harmonic transition-state theory on rev-vdW-DF2 run on bond cleavage in adsorbed SiHN(CH3)2 yielding SiN(CH3)2* + H* on the Mo/Si termination of tetragonal MoSi2(110) (remark: this method missed its lab check on barriers) finished: log10 of the forward rate constant in s⁻¹ (200 °C) = 13.0, log10 of the forward rate constant in s⁻¹ (300 °C) = 13.1, log10 of the forward rate constant in s⁻¹ (400 °C) = 13.1, log10 of the backward rate constant in s⁻¹ (300 °C, per site at unit coverages) = 12.7
harmonic transition-state theory on rev-vdW-DF2 run on elementary step H2O* + F* ⟶ HF* + OH* on F-precovered Rh(111) at 11.9 F per nm², slab cell with a surface area of 1.01 nm² (remark: this method missed its lab check on clean surfaces' barriers; the barrier may be too low, as DFT didn't follow the whole path) finished: log10 of the forward rate constant in s⁻¹ (200 °C, per site at unit coverages) = 4.8, log10 of the forward rate constant in s⁻¹ (300 °C, per site at unit coverages) = 6.2, log10 of the forward rate constant in s⁻¹ (400 °C, per site at unit coverages) = 7.2
harmonic transition-state theory on RPBE//rev-vdW-DF2 run on Al(CH2CHCH2)(CH3)2* → Al(CH3)2* + CH2CHCH2* on Al-terminated NiAl(100) (remark: no saddle was found on the path; further bonds break past the saddle) finished: log10 of the forward rate constant in s⁻¹ (200 °C) = 12.6, log10 of the forward rate constant in s⁻¹ (300 °C) = 12.9, log10 of the forward rate constant in s⁻¹ (400 °C) = 13.1, log10 of the backward rate constant in s⁻¹ (300 °C, per site at unit coverages) = 5.6, log10 of the reaction probability per collision from the gas (300 °C) = 0.0
harmonic transition-state theory on r²SCAN+rVV10//rev-vdW-DF2 run on the reaction cyclo[CCH2CH2CHCHCH2CH2CH]* + O* → cyclo[CCCH2CH2CHCHCH2CH2]* + OH* on Ir(100) (remark: the same calculation in rev-vdW-DF2 missed its lab check on barriers) finished: log10 of the forward rate constant in s⁻¹ (200 °C, per site at unit coverages) = 9.1, log10 of the forward rate constant in s⁻¹ (300 °C, per site at unit coverages) = 9.8, log10 of the forward rate constant in s⁻¹ (400 °C, per site at unit coverages) = 10.3, log10 of the backward rate constant in s⁻¹ (300 °C, per site at unit coverages) = 2.2
harmonic transition-state theory on RPBE//rev-vdW-DF2 run on the reaction SiBr4* → SiBr3* + Br* on Si-terminated Mo5Si3(110) (remark: the reactant is unbound in this method, so this means little) finished: log10 of the forward rate constant in s⁻¹ (200 °C) = 7.9, log10 of the forward rate constant in s⁻¹ (300 °C) = 8.8, log10 of the forward rate constant in s⁻¹ (400 °C) = 9.4
harmonic transition-state theory on rev-vdW-DF2 run on the reaction SiHF* → SiH* + F* on Si-terminated HfSi(210) (axes b < c < a) (remark: this method missed its lab check on barriers) finished: log10 of the forward rate constant in s⁻¹ (200 °C) = 11.4, log10 of the forward rate constant in s⁻¹ (300 °C) = 11.7, log10 of the forward rate constant in s⁻¹ (400 °C) = 11.9, log10 of the backward rate constant in s⁻¹ (300 °C, per site at unit coverages) = 9.3
harmonic transition-state theory on rev-vdW-DF2 run on the reaction MoP(PF3)2* → MoP(PF3)* + PF3* on Mo/N-terminated β-Mo2N(001) (remark: this method missed its lab check on barriers; the barrier may be too low, as DFT didn't follow the whole path) finished: log10 of the forward rate constant in s⁻¹ (200 °C) = 0.7, log10 of the forward rate constant in s⁻¹ (300 °C) = 2.9, log10 of the forward rate constant in s⁻¹ (400 °C) = 4.5, log10 of the backward rate constant in s⁻¹ (300 °C, per site at unit coverages) = 2.4
harmonic transition-state theory on r²SCAN+rVV10//rev-vdW-DF2 run on the reaction cyclo[CCHCH2CHCHCHCHCH]* → cyclo[CCCH2CHCHCHCHCH]* + H* on Al/Cu-terminated θ-CuAl2(101) (remark: the same calculation in rev-vdW-DF2 missed its lab check on barriers) finished: log10 of the forward rate constant in s⁻¹ (200 °C) = 1.9, log10 of the forward rate constant in s⁻¹ (300 °C) = 3.9, log10 of the forward rate constant in s⁻¹ (400 °C) = 5.3, log10 of the backward rate constant in s⁻¹ (300 °C, per site at unit coverages) = 3.4
harmonic transition-state theory on rev-vdW-DF2 run on surface reaction CH3CH2OH* → CH3CH2O* + H* over Mo(110) in the presence of 2.3 adsorbed acac groups per nm², 1.75 nm² cell, acac: acetylacetonate (remark: this method missed its lab check on clean surfaces' barriers; the layer has a lower arrangement that the search missed; the barrier may be too high, as the path starts above the reactants' lowest state) finished: log10 of the forward rate constant in s⁻¹ (200 °C) = 8.4, log10 of the forward rate constant in s⁻¹ (300 °C) = 9.2, log10 of the forward rate constant in s⁻¹ (400 °C) = 9.9, log10 of the backward rate constant in s⁻¹ (300 °C, per site at unit coverages) = -3.6
harmonic transition-state theory on RPBE//rev-vdW-DF2 run on IrF6* → IrF5* + F* on Al/Ir-terminated IrAl(110) with 6.8 preadsorbed CH3 per nm², slab cell with a surface area of 1.02 nm² (remark: an adsorbed state may be short-lived; the saddle has no imaginary mode on a rigid slab; may be too fast, as any rise to the separated fragments isn't counted) finished: log10 of the forward rate constant in s⁻¹ (200 °C) = 12.9, log10 of the forward rate constant in s⁻¹ (300 °C) = 12.9, log10 of the forward rate constant in s⁻¹ (400 °C) = 12.9
harmonic transition-state theory on r²SCAN+rVV10//rev-vdW-DF2 run on loss of one H atom from adsorbed CH3C(CH2)NH2 to the Pt(111) surface, leaving CH3C(CH)NH2* and H* (remark: the same calculation in rev-vdW-DF2 missed its lab check on barriers) finished: log10 of the forward rate constant in s⁻¹ (200 °C) = 5.6, log10 of the forward rate constant in s⁻¹ (300 °C) = 6.9, log10 of the forward rate constant in s⁻¹ (400 °C) = 7.9, log10 of the backward rate constant in s⁻¹ (300 °C, per site at unit coverages) = 5.7, log10 of the reaction probability per collision from the gas (300 °C) = 0.0
harmonic transition-state theory on r²SCAN+rVV10//rev-vdW-DF2 run on *CH3CH(CH2)N → *CH3CH(CH)N + *H on the Co/Si-terminated CoSi2(110) facet (remark: the same calculation in rev-vdW-DF2 missed its lab check on barriers) finished: log10 of the forward rate constant in s⁻¹ (200 °C) = 9.1, log10 of the forward rate constant in s⁻¹ (300 °C) = 9.8, log10 of the forward rate constant in s⁻¹ (400 °C) = 10.3, log10 of the backward rate constant in s⁻¹ (300 °C, per site at unit coverages) = 9.4
harmonic transition-state theory on r²SCAN+rVV10//rev-vdW-DF2 run on bimolecular surface reaction of NiCl2 and BH2 adsorbates to NiCl and BH2Cl adsorbates on the (111) face of nickel (remark: the same calculation in rev-vdW-DF2 missed its lab check on barriers; only an estimate, as no saddle converged) finished: log10 of the forward rate constant in s⁻¹ (200 °C, per site at unit coverages) = 7.3, log10 of the forward rate constant in s⁻¹ (300 °C, per site at unit coverages) = 8.1, log10 of the forward rate constant in s⁻¹ (400 °C, per site at unit coverages) = 8.7, log10 of the backward rate constant in s⁻¹ (300 °C, per site at unit coverages) = 12.4
harmonic transition-state theory on optB88-vdW//rev-vdW-DF2 run on reaction AlH2(dmap)* → AlH(dmap)* + H* on Al/Cu-terminated η2-CuAl(001) (axes b < c < a), dmap: 1-dimethylamino-2-propoxide (remark: the same calculation in rev-vdW-DF2 missed its lab check on barriers) finished: log10 of the forward rate constant in s⁻¹ (200 °C) = 5.7, log10 of the forward rate constant in s⁻¹ (300 °C) = 7.1, log10 of the forward rate constant in s⁻¹ (400 °C) = 8.1, log10 of the backward rate constant in s⁻¹ (300 °C, per site at unit coverages) = 8.1, log10 of the reaction probability per collision from the gas (300 °C) = 0.0
harmonic transition-state theory on optB88-vdW//rev-vdW-DF2 run on surface reaction Si2H6* → SiH3SiH2* + H* on NiSi (111), Ni/Si-terminated, carrying 1.9 EtCp per nm² beforehand, slab cell with a surface area of 1.54 nm² (remark: the same calculation in rev-vdW-DF2 missed its lab check on clean surfaces' barriers) finished: log10 of the forward rate constant in s⁻¹ (200 °C) = 9.3, log10 of the forward rate constant in s⁻¹ (300 °C) = 9.6, log10 of the forward rate constant in s⁻¹ (400 °C) = 9.8, log10 of the backward rate constant in s⁻¹ (300 °C, per site at unit coverages) = -0.3
harmonic transition-state theory on RPBE//rev-vdW-DF2 run on adsorbed NH3 reacting with adsorbed F to give adsorbed NH2 plus adsorbed HF on the ZrSi2(021) surface (axes c < a < b) terminated by Si finished: log10 of the forward rate constant in s⁻¹ (200 °C, per site at unit coverages) = 1.9, log10 of the forward rate constant in s⁻¹ (300 °C, per site at unit coverages) = 3.8, log10 of the forward rate constant in s⁻¹ (400 °C, per site at unit coverages) = 5.1, log10 of the backward rate constant in s⁻¹ (300 °C, per site at unit coverages) = 7.7
harmonic transition-state theory on rev-vdW-DF2 run on SiH3CH3* → CH3* + SiH3* on silicon-terminated tetragonal WSi2(112) with 16.9 preadsorbed F/nm², slab cell with a surface area of 1.24 nm² (remark: this method missed its lab check on clean surfaces' barriers; the surface itself rearranges; the layer rearranges into a lower form than its reference; the layer has a lower arrangement that the search missed; the barrier may be too high, as the path starts above the reactants' lowest state; counts from the reactant's rearranged layer; the top may be too high, as its layer is in a higher form than the reactant's; may include a further rebuilding of the surface; only an estimate, as no saddle converged) finished: log10 of the forward rate constant in s⁻¹ (200 °C) = -50.7, log10 of the forward rate constant in s⁻¹ (300 °C) = -40.0, log10 of the forward rate constant in s⁻¹ (400 °C) = -32.4
harmonic transition-state theory on rev-vdW-DF2 run on the reaction HfNI3* → HfI3* + N* on Hf/N-terminated HfN(100) (remark: this method missed its lab check on barriers; further bonds break past the saddle) finished: log10 of the forward rate constant in s⁻¹ (200 °C) = -22.8, log10 of the forward rate constant in s⁻¹ (300 °C) = -16.6, log10 of the forward rate constant in s⁻¹ (400 °C) = -12.2, log10 of the backward rate constant in s⁻¹ (300 °C, per site at unit coverages) = 8.2
harmonic transition-state theory on optB88-vdW//rev-vdW-DF2 run on reaction Si(CH3)(N(C(CH3)(NCH(CH3)2))(CH(CH3)2))* → SiN(C(CH3)(NCH(CH3)2))(CH(CH3)2)* + CH3* on Co(0001) (remark: the same calculation in rev-vdW-DF2 missed its lab check on barriers) finished: log10 of the forward rate constant in s⁻¹ (200 °C) = -5.1, log10 of the forward rate constant in s⁻¹ (300 °C) = -2.1, log10 of the forward rate constant in s⁻¹ (400 °C) = 0.1, log10 of the backward rate constant in s⁻¹ (300 °C, per site at unit coverages) = 0.1
harmonic transition-state theory on r²SCAN+rVV10//rev-vdW-DF2 run on elementary step HCOOH* → HCO* + OH* over Ru(10-15) at a PhEt precoverage of 1.8 per nm², 1.69 nm² cell, PhEt: ethylbenzene (remark: the same calculation in rev-vdW-DF2 missed its lab check on clean surfaces' barriers; an adsorbed state may be short-lived) finished: log10 of the forward rate constant in s⁻¹ (200 °C) = 9.8, log10 of the forward rate constant in s⁻¹ (300 °C) = 10.2, log10 of the forward rate constant in s⁻¹ (400 °C) = 10.6
harmonic transition-state theory on optB88-vdW//rev-vdW-DF2 run on reaction AlH(CH3)2Cl* + RuCl3* → Ru(CH3)Cl3* + AlH(CH3)Cl* on the Al/Ru-terminated RuAl(110) surface (remark: the same calculation in rev-vdW-DF2 missed its lab check on barriers; only an estimate, as no saddle converged) finished: log10 of the forward rate constant in s⁻¹ (200 °C, per site at unit coverages) = 9.7, log10 of the forward rate constant in s⁻¹ (300 °C, per site at unit coverages) = 10.3, log10 of the forward rate constant in s⁻¹ (400 °C, per site at unit coverages) = 10.7, log10 of the backward rate constant in s⁻¹ (300 °C, per site at unit coverages) = -0.1
harmonic transition-state theory on rev-vdW-DF2 run on CNH_ads → CN_ads + H_ads on aluminum-terminated Ni2Al3(10-11) (remark: this method missed its lab check on barriers) finished: log10 of the forward rate constant in s⁻¹ (200 °C) = -1.2, log10 of the forward rate constant in s⁻¹ (300 °C) = 1.4, log10 of the forward rate constant in s⁻¹ (400 °C) = 3.2, log10 of the backward rate constant in s⁻¹ (300 °C, per site at unit coverages) = -1.4
harmonic transition-state theory on optB88-vdW//rev-vdW-DF2 run on step in which adsorbed H2O and adsorbed I react to give adsorbed HI and adsorbed OH on Si/Ti-terminated Ti5Si3(0001) (remark: the same calculation in rev-vdW-DF2 missed its lab check on barriers; the program warned about an electronic state; only an estimate, as no saddle converged) finished: log10 of the forward rate constant in s⁻¹ (200 °C, per site at unit coverages) = -0.5, log10 of the forward rate constant in s⁻¹ (300 °C, per site at unit coverages) = 1.8, log10 of the forward rate constant in s⁻¹ (400 °C, per site at unit coverages) = 3.5, log10 of the backward rate constant in s⁻¹ (300 °C, per site at unit coverages) = 6.6
harmonic transition-state theory on RPBE//rev-vdW-DF2 run on the reaction MoO2Br2* → MoO2Br* + Br* on Si-terminated Mo3Si(110) precovered with 7.4 Br per nm², 1.35 nm² cell (remark: only an estimate, as no saddle converged; may be too fast, as any rise to the separated fragments isn't counted; the reactant is unbound in this method, so this means little) finished: log10 of the forward rate constant in s⁻¹ (200 °C) = -28.8, log10 of the forward rate constant in s⁻¹ (300 °C) = -22.0, log10 of the forward rate constant in s⁻¹ (400 °C) = -17.3